Computed values

| Crystal | Space group | Case | Functional | Remark | EA [eV] | experiment |
|---|---|---|---|---|---|---|
| LiYS2 | R-3m | (11-20) surface, 7.7 Å film | DFT-PBEsol | - | 2.9 | - |
| ScBiSb₂Te₆ | Cm | sheet, number of layers: 1 | DFT (LDA) | doubtful | 4.8 | - |
| BCT-zinc oxide (100) | - | film 8.3 angstroms in thickness | r2SCAN+D3(BJ) | - | 4.2 | ZnO (P63mc): electron affinity = 4.2 eV |
| CuPt-ordered In₀.₅Ga₀.₅Sb (112̄0) | - | film 6.7 angstroms in thickness | DFT-PBEsol | - | 4.6 | - |
| HfO2 | P42/nmc | (101) surface, 8.8 Å film | DFT-PBE | - | 2.5 | HfO2 (phase not stated): electron affinity = 2.5 eV |
| wurtzite GaAs | P63mc | (11-20) surface, 10.2 Å film | PBE+D3(BJ) | - | 3.8 | GaAs (F-43m): electron affinity = 4.07 eV (300 K) |
| Hg2P3Cl | C2/c | (001) surface, 3.7 Å film | DFT-PBEsol | - | 3.4 | - |
| ordered Ga₀.₅Al₀.₅N (110) | P4/mmm | film 8.3 angstroms in thickness | r2SCAN+SOC | - | 3.0 | - |
| GeBi₂Te₄ | R3̄m | sheet, number of layers: 1 | DFT-HSE06 | - | 4.1 | - |
| SnSSe | Pm | sheet, 2 monolayers | PBE+D3 | - | 5.5 | - |
| Al₂CS (112̄0) | R3m | film 8.7 angstroms in thickness | HSE06@PBE | - | 3.7 | - |
| zinc-blende silicon carbide (110) | - | slab thickness 12.4 Å, H-passivated | DFT (LDA) | - | 3.5 | - |
| ordered In₀.₅Al₀.₅N (100) | Pmn2₁ | film 9.9 angstroms in thickness | WC | - | 4.2 | - |
| AlB3N2P2 | Cm | (010) surface, 7.6 Å film | rSCAN | - | 4.0 | - |
| silicon (Si) | - | (111) facet, slab thickness 15.8 Å, H-passivated | DFT-PBE | - | 3.8 | - |
| Bi₂Sb₂SeSTe₄ | - | sheet | DFT-r2SCAN | - | 4.4 | - |
| Al2PAs | P3m1 | (11-20) surface, 11.9 Å film | DFT-r2SCAN | - | 3.8 | - |
| 3R-tungsten disulfide | R3m | sheet, 2 monolayers | PBE+D3(BJ) | doubtful | 3.8 | - |
| In₂NP (112̄0) | P3m1 | film 7.6 angstroms in thickness | PBE+D3(BJ) | - | 4.5 | - |
| ordered Zr₀.₇₅Ti₀.₂₅Se₂ | Pmm2 | sheet, number of layers: 1 | vdW-DF-C09 | doubtful | 5.5 | - |
| ordered GeS₀.₅Se₀.₅ | P2₁/m | sheet, number of layers: 1 | DFT (LDA) | - | 3.6 | - |
| chalcopyrite MgSiP2 | I-42d | (110) surface, 4.1 Å film | DFT-PBEsol | - | 4.3 | - |
| ordered Hf₀.₅Ti₀.₅O₂ (100) | I4̄m2 | film 7.7 angstroms in thickness | rSCAN | - | 3.7 | - |
| MgHg₂Te₃ (100) | I4̄m2 | film 6.9 angstroms in thickness | DFT-PBEsol | - | 4.0 | - |
| YBi₃O₄Cl₄ | - | sheet | RPBE | doubtful | 3.8 | - |
| SnSi₃S₄Se₄ | - | sheet | DFT-r2SCAN | doubtful | 5.7 | - |
| Li₂NbBiO₆ (112̄0) | R3̄ | film 7.8 angstroms in thickness | HSE03 | - | 5.8 | - |
| tetragonal yttrium oxychloride (100) | P4/nmm | film 3.9 angstroms in thickness | DFT-PBEsol | - | 1.9 | - |
| In₃Ga₂As₄Sb (100) | Imm2 | film 8.5 angstroms in thickness | PBE+D3(BJ) | - | 3.9 | - |
| B4 magnesium oxide (112̄0) | - | film 8.3 angstroms in thickness | HSE06@PBE | - | 2.3 | MgO (Fm-3m): electron affinity = 1 eV |
| SnGeSb₄Te₈ | C2/m | sheet, 2 monolayers | DFT (LDA) | - | 4.3 | - |
| boron phosphide (BP) | - | sheet | DFT-HSE06 | - | 4.0 | - |